formula; space group; system; method; density of states within about 0.2 eV of the Fermi level [states/eV per atom]
Mo; Im-3m; (110) surface, 20.1 Å film; WC; 0.777
YAuSn; P63mc; (10-10) surface, 4.1 Å film; PBE; 1.032
cuprostibite (Cu2Sb); -; (001) slab, 12.3 Å thick film; r²SCAN+SOC; 0.374
CoNiGe2; Pmc21; (010) surface, 11.9 Å film; LDA; 0.409